DFT (r2SCAN) predicts that intermetallic Cs2HgPb in Cmcm, #63 has a volume per atom of 48.0 Å3/atom.
DFT (r2SCAN) gives AgPtF6 in Cmcm a volume per atom of 14.2 Å3/atom.